Computed values

amorphous Si3N4 with 4.3 NH2 and 4.3 NH per nm², carrying the product of Ru(dmbd)(CO)3 → Ru(dmbd)(CO)2* + CO, reaction Ru(dmbd)(CO)2* + H2 → Ru(dmbd)(CO)(H2)* + CO (with the co-reactant's H-H bond parted), surface cell area 1.16 nm² by r²SCAN+rVV10 (remark: one patch of a glass that a learned potential made; the slab has a lower form) -> net Bader charge of the reacting Ru atom at the TS 0.77 e, net Bader charge of the reacting C atom at the TS 1.08 e
bare Ru(0001), reaction SiH3(NiPr2) → SiH2(NiPr2)* + H* (SiH3(NiPr2) = (diisopropylamino)silane) at a full inhibitor layer of aniline (bound by aniline → C6H6N* + ½ H2; 1.9 per nm²), 1.57 nm² cell by r²SCAN+rVV10 -> net Bader charge of the reacting Ru atom at the TS -0.12 e, net Bader charge of the reacting Si atom at the TS 1.84 e, net Bader charge of the reacting H atom at the TS -0.23 e
RuAl(110) with 1.0 F per nm² on its terrace, etch step *AlF2 + *F → AlF3(g) (the Al is an adatom, and takes F from the terrace), 1.00 nm² cell by r²SCAN+rVV10 (remark: r2SCAN+rVV10's magnetism here may be an artefact) -> Bader charge of the reacting Ru at the TS -2.01 e, Bader charge of the reacting F at the TS -0.89 e
bare Cu(111) facet, reaction RuO4 → RuO3* + O* (dissociative adsorption), 0.88 nm² supercell by r²SCAN+rVV10 (remark: a structure isn't fully relaxed; the saddle covers only a later part of the step) -> net Bader charge of the reacting Ru atom at the saddle point 1.51 e, net Bader charge of the reacting O atom at the saddle point -1.02 e
disordered RuO₂/Ru(0001) with 3.8 OH nm⁻², a stand-in for ruthenium's native oxide, reaction SiMe2(NMe2)2 → SiMe2(NMe2)* + NMe2* (SiMe2(NMe2)2 = bis(dimethylamino)dimethylsilane), surface cell area 1.57 nm² by r²SCAN+rVV10 (remark: one patch of a glass that a learned potential made) -> net Bader charge of the reacting Ru atom at the TS 1.38 e, net Bader charge of the reacting O atom at the TS -1.34 e, net Bader charge of the reacting Si atom at the TS 2.99 e, net Bader charge of the reacting N atom at the TS -1.10 e
amorphous Al2O3 with 7.2 OH per nm², reaction O-H* + Ru(tmm)(CO)3 → O-Ru(CO)3(tmm·H)* (Ru(tmm)(CO)3 = tricarbonyl(trimethylenemethane)ruthenium) at a full inhibitor layer of acetylacetone (enol) (bound by Hacac + OH* → C5H7O2* + H2O; 3.6 per nm²), less one molecule per cell,, 1.11 nm² cell by r²SCAN+rVV10 (remark: an unconfirmed saddle; one patch of a glass that a learned potential made; the slab has a lower form) -> net Bader charge of the reacting Ru atom at the TS 1.06 e, net Bader charge of the reacting C atom at the TS -0.21 e